Compound & Symmetry & System & Functional & Result \\
\hline
LiBaOH & P4/nmm & - & DFT (r2SCAN) & electron band mass 0.49 m0 \\
hexagonal TaWMo$_{2}$Se$_{8}$ & No. 187 & (0001) in-plane biaxial strain of +3%, no out-of-plane cell relaxation & DFT (r2SCAN) & density of states within about 0.4 eV of the Fermi energy 0.198 states/eV per atom \\
orthorhombic cesium cyanide & No. 59 & - & vdW-DF3-opt1 & Debye characteristic temperature from elastic data 111.0 K \\
monoclinic C$_{8}$H$_{12}$ & No. 15 & pressurized to 2 GPa & HISS & computed bandgap energy 7.95 eV \\